compound, case, theory, remark, "lg(r_net / s⁻¹) per site, competing pathways excluded, T = 150 °C", "lg(r_net / s⁻¹) per site, competing pathways excluded, T = 250 °C", "lg(r_net / s⁻¹) per site, competing pathways excluded, T = 350 °C", "lg(r_net / s⁻¹) per site, competing pathways excluded, T = 450 °C"
clean (110) facet of W, "reaction Hf(MeCp)2Me(OMe) → Hf(MeCp)2(OMe)* + Me* (Hf(MeCp)2Me(OMe) = methoxo(methyl)bis(methylcyclopentadienyl)hafnium), 1.13 nm² supercell, gas pressure 10 Pa", transition-state theory on r²SCAN+rVV10, this method missed its lab check on sticking probabilities; a lower path may exist; crowded by its periodic images; the adsorbed molecule has a nearly broken bond; the saddle may be that of another motion, 4.1, 4.1, 4.0, 4.0